First-principles data

We ran PBEsol on the CoAl7 (110) surface in P2/m (4.8 Å slab) (remark: doubtful) and found that its density of states within about 0.2 eV of the Fermi level is 0.351 states/eV per atom. When the In2PSb (11-20) surface in P3m1 (6.7 Å slab) is calculated with WC, the electron affinity is 4.2 eV. When BiSbSeTe2 in R3m is calculated with PBE+D3(BJ), the lattice constant a is 4.249 Å, the lattice constant c is 29.22 Å, the density is 7.252 g/cm³, the mean distance to the nearest neighbour is 2.988 Å and the mean spacing of the layers is 9.740 Å. We ran LDA on the (110) surface of cubic BAs in F-43m (10.2 Å film) (remark: doubtful: it includes the strain energy of another functional's geometry) and found that its surface energy is 1.8 J/m². When ZnAl in R-3m is calculated with optB86b-vdW (remark: doubtful: the k-mesh, or the interpolation on it, may be too coarse), the density of states within about 0.4 eV of the Fermi level is 0.320 states/eV per atom. When Pb3S2Se in Imm2 is calculated with PET-OMAD-S (machine-learned potential) (remark: doubtful), the shear modulus (Hill average) is 23.83 GPa, the Young's modulus (Hill average) is 61.89 GPa, the Poisson's ratio (Hill average) is 0.299, the longitudinal speed of sound in a polycrystal is 3.232 km/s, the transverse speed of sound in a polycrystal is 1.732 km/s and the elastic Debye temperature is 192.8 K. We ran PBEsol on the L10 NiFe (110) surface (7.0 Å slab) and found that its mean distance to the nearest neighbour is 2.430 Å, its distance between the film's outermost nuclei is 5.203 Å and its shortest distance between two atoms is 2.423 Å. When a neutral As vacancy (next to 1 Al) in Ba3AlAs3 in Cmce (28-atom cell, from the pure elements) is calculated with MACE-MPA-0 (machine-learned potential), the formation energy is 2.9 eV. When a (110) slab of lithium nitride hydride (Li4NH) in I41/a (6.8 Å slab) is calculated with RPBE, the electron affinity is 1.2 eV. We ran PBEsol on the GaAl4Sb5 (100) surface in Imm2 (6.5 Å slab) and found that its surface energy is 0.7 J/m². We ran SevenNet-0+D3(BJ) (machine-learned potential) on a neutral missing Te atom (v(Te)) (6-fold site) in diantimony tritelluride (Sb2Te3) in R-3m (in the antimony-rich limit, using a cell of 35 atoms) and found that its formation energy is 0.9 eV. When YAl3O6 in Cm is calculated with MACE-MPA-0 (machine-learned potential), the volume is 11 Å³ per atom. We ran HSE06 on ScInN2 in R-3m and found that its calculated smallest direct gap is 3.691 eV. When Ti2HfCN2 in I4/mmm is calculated with PBE, the lowest optical phonon at the zone centre (negative if imaginary) is 182.2 cm⁻¹. When KTlAg6Se4 in Cm is calculated with MACE-MPA-0 (machine-learned potential), the volume is 25 Å³ per atom. We ran PBEsol on Sn replacing In (Sn(In)) in InAl2P3 in P3m1 (biaxially strained by -2.4% in the (0001) plane ({111} in cubic notation), substituted fraction 1/4) and found that its substitution energy is 1.0 eV.